SnNb2CCl2 in P-3m1, wavelength: 633, thickness: 10 by PBEsol => smallest principal plasma frequency ħω_p 0.54 eV, R(633 nm) 57 %, plasmonic figure of merit −ε′/ε″ at 633 nm 0.26, lightness index L* 82, colour coordinate a* -4, CIE b* 3
BaTh2C6 in C2/m by r2SCAN => smallest principal plasma frequency ħω_p 3.51 eV, flat-surface absorptance averaged over the solar spectrum 41 %, plasmonic figure of merit −ε′/ε″ at 633 nm 1.32, R(633 nm) 68 %, visible light transmission (VLT) at 10 nm film thickness 69 %